Simulation summary

amorphous In-Zn oxide (In:Zn = 5:1), O atom (bonded to 4 In; 3.64 Å from the defect) at interstitial H (charge -1; as a hydroxyl; nearest metals Zn at 2.6 Å, In at 2.6 Å, In at 2.7 Å, In at 2.8 Å and In at 2.8 Å) by r2SCAN meta-GGA (remark: not checked against measurements; a learned potential made the glass; it may ionize in a larger cell; metals trap two of the electrons, and in HSE06 such forms are almost never as stable as charge +1; includes a lasting rearrangement of the glass; without the cell's charged background, about 0.2 eV higher per unit of positive charge; with the core hole its sign may differ) => initial-state chemical shift of the O 1s binding energy from its mean in the defect-free film 0.24 eV, initial-state oxygen 1s core-electron binding energy minus that of the same atom without the defect -0.24 eV